Calculated properties

the gas-phase dissociative ionization e⁻ + MoOS2 → MoS2⁺ + O + 2 e⁻
functional: PBE0-D3(BJ)//ωB97X-D3(BJ)
remark: not checked against measurements
thermochemical threshold at 0 K: 13.79 eV

SiO2 on Si(001) (model 3), Si atom (bonded to 1 O at 1.66 Å and 3 Si at 2.37 to 2.61 Å; 1.4 Å from the defect's centre; 0.9 Å into the Si from the interface) at an O vacancy (charge 0; 0.4 Å into the Si from the interface) in a stack
functional: HSE06
remark: one small model of the interface
q_Si (IAO, ground state): 0.57 e

gaseous SbH3, name: antimony trihydride
functional: ωB97M-V//ωB97X-D3(BJ)
Sb 5p contribution to the orbital from which the electron is removed in vertical ionisation: 67 %
Sb 5s contribution to the orbital from which the electron is removed in vertical ionisation: 17 %
H 1s contribution to the orbital from which the electron is removed in vertical ionisation: 15 %
rms radius of the orbital vacated by ionization without geometry relaxation: 1.6 Å

amorphous InGaZnO4, O atom (bonded to 1 In, 1 Ga and 2 Zn; 3.97 Å from the defect) at an O vacancy holding one H (charge -1; as H on metal; the missing O was bonded to 2 Ga and 1 Zn; nearest metals Zn at 1.6 Å, Ga at 1.8 Å, Ga at 1.9 Å, Zn at 3.2 Å and In at 3.3 Å)
functional: HSE06 on r²SCAN geometries
remark: such values missed their lab check; a learned potential made the glass; it may ionize in a larger cell; metals trap two of the electrons, and in HSE06 such forms are almost never as stable as charge +1
¹⁷O NMR quadrupolar coupling parameter C_Q: 2.98 MHz

second transition state in the aqueous cleavage of the Si-O bond of Si-OH at a corner of the cube Si8O12, whose other corners bear H (a cluster model of SiO2) by HF with H3O⁺, 3 further explicit waters, etchant at 1 mol/L, its parts already together, associative path; at this point: H transfer
functional: B3LYP-D4/C-PCM
Si–O distance to the leaving group: 1.754 Å
modulus of the imaginary frequency ωi: 416 cm-1

I atom loss from gaseous CBr₂I to form CBr₂
functional: PBE0-D3(BJ)//ωB97X-D3(BJ)
remark: not checked against measurements
dissociation energy at 0 K: 1.94 eV

two-atom system of uncharged I and Ba in free space, lowest-lying state found, central collision (b = 0), energy in the centre-of-mass frame
functional: scalar-relativistic r²SCAN
remark: not checked against measurements
distance of closest approach at 1 eV: 2.278 Å
distance of closest approach at 3 eV: 2.188 Å
distance of closest approach at 10 eV: 1.989 Å
distance of closest approach at 30 eV: 1.716 Å
distance of closest approach at 100 eV: 1.352 Å
distance of closest approach at 300 eV: 1.037 Å

Rh (Fm-3m), I trapped at a vacancy, I next to 12 Rh, including the vacancy's formation, I taken from HI with release of H2
functional: PBEsol on rescaled r²SCAN geometries
remark: not checked against measurements
dissolution energy neglecting zero-point vibrations: 2.26 eV
solution energy with zero-point vibrational energy (ZPVE) evaluated at the r2SCAN level: 2.27 eV